Simulation summary

compound	system	functional	remark	result
InGaZnO4 in a low-density amorphous state at 5.24 g/cm³	O atom (neighbours Ga at 1.87 Å (which has 4 O), Zn at 1.96 Å (4 O), In at 2.04 Å (5 O)), undefected host, quenched structure no. 3, broadening width 1 eV, energies corrected to reproduce the experimental peak in ZnO	LAK with a full core hole on r²SCAN geometries	such values missed their lab check; a learned potential made the glass	O K-edge XANES onset energy at σ = 0.25 Mb 531.91 eV; spectral centroid Ec of the oxygen K-edge absorption in the range 528 to 548 eV 538.26 eV; photon energy of the 1st of 5 absorption maxima at the oxygen K edge 533.5 eV; photon energy of O K-edge absorption peak 2 of 5 536.0 eV; O K-edge photoabsorption peak location (no. 3 of 5) 538.9 eV; energy position of peak 4 of 5 in the O K-edge X-ray absorption near-edge structure 543.7 eV
a-InZnO (In:Zn = 1:1)	mean spectrum of 32 random O atoms, 1 eV-broadened spectrum of the pristine material, energy-calibrated to the exp. ZnO peak	LAK with a full core hole on r²SCAN geometries	such values missed their lab check; a learned potential made the glass	O K-edge XANES onset energy at σ = 0.25 Mb 531.49 eV; spectral centroid Ec of the oxygen K-edge absorption in the range 528 to 548 eV 538.27 eV; photon energy of the 1st of 2 absorption maxima at the oxygen K edge 533.6 eV; photon energy of O K-edge absorption peak 2 of 2 537.3 eV
a-InZnO (In:Zn = 1:3)	O atom (neighbours Zn at 1.93 Å (which has 4 O), Zn at 1.96 Å (4 O), Zn at 2.00 Å (4 O), In at 2.26 Å (6 O)), undefected host, quenched structure no. 3, broadening width 1 eV, energies corrected to reproduce the experimental peak in ZnO	r²SCAN with half a core hole	such values missed their lab check; a learned potential made the glass	O K-edge XANES onset energy at σ = 0.25 Mb 532.06 eV; spectral centroid Ec of the oxygen K-edge absorption in the range 528 to 548 eV 538.80 eV; photon energy of the 1st of 3 absorption maxima at the oxygen K edge 533.9 eV; photon energy of O K-edge absorption peak 2 of 3 535.8 eV; O K-edge photoabsorption peak location (no. 3 of 3) 540.4 eV
amorphous In-Ga-Zn-O (In:Ga:Zn = 2:1:1)	O atom (neighbours Ga at 1.82 Å (which has 4 O), In at 2.19 Å (6 O), In at 2.34 Å (6 O), In at 2.35 Å (5 O)), undefected host, quenched structure no. 4, broadening width 1 eV, energies corrected to reproduce the experimental peak in ZnO	LAK with a full core hole on r²SCAN geometries	such values missed their lab check; a learned potential made the glass	O K-edge XANES onset energy at σ = 0.25 Mb 532.04 eV; spectral centroid Ec of the oxygen K-edge absorption in the range 528 to 548 eV 538.55 eV; photon energy of the 1st of 2 absorption maxima at the oxygen K edge 535.4 eV; photon energy of O K-edge absorption peak 2 of 2 540.9 eV
amorphous In-Ga-Zn-O (In:Ga:Zn = 1:3:2)	O atom (neighbours Zn at 1.96 Å (which has 5 O), Zn at 2.05 Å (5 O), Zn at 2.05 Å (5 O), In at 2.11 Å (6 O)), undefected host, quenched structure no. 3, broadening width 1 eV, energies corrected to reproduce the experimental peak in ZnO	LAK with a full core hole on r²SCAN geometries	such values missed their lab check; a learned potential made the glass	O K-edge XANES onset energy at σ = 0.25 Mb 531.87 eV; spectral centroid Ec of the oxygen K-edge absorption in the range 528 to 548 eV 538.62 eV; photon energy of the 1st of 3 absorption maxima at the oxygen K edge 533.9 eV; photon energy of O K-edge absorption peak 2 of 3 537.8 eV; O K-edge photoabsorption peak location (no. 3 of 3) 540.4 eV
amorphous In-Ga-Zn oxide (In:Ga:Zn = 4:1:1)	O atom (neighbours Zn at 1.99 Å (which has 4 O), Ga at 2.10 Å (6 O), In at 2.16 Å (6 O), In at 2.23 Å (5 O)), defect-free, quenched sample 4, 1 eV broadening, energy scale calibrated to ZnO's measured peak	LAK with a full core hole on r²SCAN geometries	such values missed their lab check; a learned potential made the glass	O K-edge XANES onset energy at σ = 0.25 Mb 531.67 eV; spectral centroid Ec of the oxygen K-edge absorption in the range 528 to 548 eV 538.16 eV; photon energy of the 1st of 2 absorption maxima at the oxygen K edge 534.3 eV; photon energy of O K-edge absorption peak 2 of 2 539.7 eV
a-InGaO (In:Ga = 1:1)	O atom (neighbours Ga at 1.88 Å (which has 5 O), In at 2.14 Å (6 O), In at 2.35 Å (6 O), In at 2.50 Å (6 O)), 1 eV broadening applied, energies calibrated with the experimental ZnO peak, for defect-free quenched realization 2 after reorganising to a lower-energy structure	r²SCAN with a full core hole	such values missed their lab check; a learned potential made the glass	O K-edge XANES onset energy at σ = 0.25 Mb 531.69 eV; spectral centroid Ec of the oxygen K-edge absorption in the range 528 to 548 eV 538.55 eV; photon energy of the 1st of 2 absorption maxima at the oxygen K edge 533.8 eV; photon energy of O K-edge absorption peak 2 of 2 539.1 eV
amorphous In-Ga-Zn-O (In:Ga:Zn = 2:1:2)	mean spectrum of 32 random O atoms, 1 eV-broadened spectrum of the pristine material, energy-calibrated to the exp. ZnO peak	LAK with a full core hole on r²SCAN geometries	such values missed their lab check; a learned potential made the glass	O K-edge XANES onset energy at σ = 0.25 Mb 531.76 eV; spectral centroid Ec of the oxygen K-edge absorption in the range 528 to 548 eV 538.45 eV; position of the only O K-edge absorption peak 534.4 eV
amorphous In-Ga-Zn oxide (In:Ga:Zn = 1:3:6)	mean spectrum of 8 random O atoms, defect-free, quenched sample 1, 1 eV broadening, energy scale calibrated to ZnO's measured peak	LAK with a full core hole on r²SCAN geometries	such values missed their lab check; a learned potential made the glass	O K-edge XANES onset energy at σ = 0.25 Mb 531.95 eV; spectral centroid Ec of the oxygen K-edge absorption in the range 528 to 548 eV 538.53 eV; photon energy of the 1st of 2 absorption maxima at the oxygen K edge 535.0 eV; photon energy of O K-edge absorption peak 2 of 2 537.1 eV
amorphous In-Ga-Zn oxide (In:Ga:Zn = 1:2:1)	O atom (neighbours In at 2.05 Å (which has 5 O), In at 2.11 Å (5 O), In at 2.14 Å (4 O); 3.02 Å from the defect) at an O vacancy (charge 0; the missing O was bonded to 1 In and 2 Ga; nearest metals In at 1.6 Å, Ga at 1.7 Å, Ga at 2.9 Å, In at 3.1 Å and Zn at 3.4 Å), 1 eV broadening, energy scale calibrated to ZnO's measured peak	LAK with a full core hole on r²SCAN geometries	such values missed their lab check; a learned potential made the glass; includes a lasting rearrangement of the glass	O K-edge XANES onset energy at σ = 0.25 Mb 530.85 eV; spectral centroid Ec of the oxygen K-edge absorption in the range 528 to 548 eV 538.44 eV; photon energy of the 1st of 4 absorption maxima at the oxygen K edge 532.0 eV; photon energy of O K-edge absorption peak 2 of 4 534.0 eV; O K-edge photoabsorption peak location (no. 3 of 4) 538.1 eV; energy position of peak 4 of 4 in the O K-edge X-ray absorption near-edge structure 539.8 eV
amorphous In-Ga-Zn-O (In:Ga:Zn = 3:1:1)	O atom (neighbours Zn at 1.98 Å (which has 5 O), Zn at 2.05 Å (5 O), In at 2.08 Å (5 O), In at 2.46 Å (6 O)), undefected host, quenched structure no. 1, broadening width 1 eV, energies corrected to reproduce the experimental peak in ZnO	r²SCAN with a full core hole	such values missed their lab check; a learned potential made the glass	O K-edge XANES onset energy at σ = 0.25 Mb 531.50 eV; spectral centroid Ec of the oxygen K-edge absorption in the range 528 to 548 eV 538.27 eV; photon energy of the 1st of 3 absorption maxima at the oxygen K edge 535.2 eV; photon energy of O K-edge absorption peak 2 of 3 538.6 eV; O K-edge photoabsorption peak location (no. 3 of 3) 546.1 eV
a-Ga2O3	O atom (of a hydroxyl; neighbours Ga at 1.88 Å (which has 4 O), Ga at 2.08 Å (5 O); H at 0.977 Å; 0.98 Å from the defect) at interstitial H (charge +1; as a hydroxyl; nearest metals Ga at 2.4 Å, Ga at 2.5 Å, Ga at 2.5 Å, Ga at 2.7 Å and Ga at 2.8 Å), 1 eV line broadening, absolute energy scale set by the measured peak of ZnO	r²SCAN with a full core hole	such values missed their lab check; a learned potential made the glass	O K-edge XANES onset energy at σ = 0.25 Mb 533.70 eV; spectral centroid Ec of the oxygen K-edge absorption in the range 528 to 548 eV 539.59 eV; position of the only O K-edge absorption peak 538.4 eV
amorphous In2O3	O atom (neighbours In at 2.08 Å (which has 4 O), In at 2.19 Å (4 O), In at 2.24 Å (5 O), In at 2.29 Å (7 O); 2.55 Å from the defect) at an O vacancy (charge 0; the missing O was bonded to 3 In; nearest metals In at 1.8 Å, In at 1.8 Å, In at 2.5 Å, In at 3.4 Å and In at 3.7 Å), 1 eV broadening, energy scale calibrated to ZnO's measured peak	r²SCAN with a full core hole	such values missed their lab check; a learned potential made the glass	O K-edge XANES onset energy at σ = 0.25 Mb 531.00 eV; spectral centroid Ec of the oxygen K-edge absorption in the range 528 to 548 eV 538.27 eV; photon energy of the 1st of 3 absorption maxima at the oxygen K edge 533.6 eV; photon energy of O K-edge absorption peak 2 of 3 540.8 eV; O K-edge photoabsorption peak location (no. 3 of 3) 544.1 eV
amorphous In-Ga-Zn-O (In:Ga:Zn = 5:1:6)	O atom (neighbours Zn at 1.93 Å (which has 4 O), In at 2.08 Å (5 O), In at 2.19 Å (6 O)), undefected host, quenched structure no. 3, broadening width 1 eV, energies corrected to reproduce the experimental peak in ZnO	r²SCAN with half a core hole	such values missed their lab check; a learned potential made the glass	O K-edge XANES onset energy at σ = 0.25 Mb 530.52 eV; spectral centroid Ec of the oxygen K-edge absorption in the range 528 to 548 eV 538.38 eV; photon energy of the 1st of 3 absorption maxima at the oxygen K edge 532.3 eV; photon energy of O K-edge absorption peak 2 of 3 537.4 eV; O K-edge photoabsorption peak location (no. 3 of 3) 547.0 eV
amorphous In-Ga-Zn oxide (In:Ga:Zn = 5:1:3)	O atom (neighbours Ga at 1.86 Å (which has 4 O), Zn at 1.96 Å (4 O), In at 2.22 Å (6 O), In at 2.41 Å (6 O)), defect-free, quenched sample 4, 1 eV broadening, energy scale calibrated to ZnO's measured peak	LAK with a full core hole on r²SCAN geometries	such values missed their lab check; a learned potential made the glass	O K-edge XANES onset energy at σ = 0.25 Mb 532.30 eV; spectral centroid Ec of the oxygen K-edge absorption in the range 528 to 548 eV 538.35 eV; photon energy of the 1st of 2 absorption maxima at the oxygen K edge 534.6 eV; photon energy of O K-edge absorption peak 2 of 2 537.8 eV
amorphous In-Ga-Zn oxide (In:Ga:Zn = 4:2:3)	O atom (neighbours Ga at 1.90 Å (which has 3 O), In at 2.07 Å (5 O), In at 2.33 Å (6 O), In at 2.40 Å (5 O); 2.42 Å from the defect) at an O vacancy (charge 0; the missing O was bonded to 2 In and 1 Ga; nearest metals Ga at 1.6 Å, In at 1.8 Å, In at 1.9 Å, In at 3.1 Å and Ga at 3.3 Å), 1 eV broadening, energy scale calibrated to ZnO's measured peak	r²SCAN with half a core hole	such values missed their lab check; a learned potential made the glass	O K-edge XANES onset energy at σ = 0.25 Mb 531.44 eV; spectral centroid Ec of the oxygen K-edge absorption in the range 528 to 548 eV 538.40 eV; photon energy of the 1st of 4 absorption maxima at the oxygen K edge 533.1 eV; photon energy of O K-edge absorption peak 2 of 4 536.8 eV; O K-edge photoabsorption peak location (no. 3 of 4) 538.5 eV; energy position of peak 4 of 4 in the O K-edge X-ray absorption near-edge structure 543.9 eV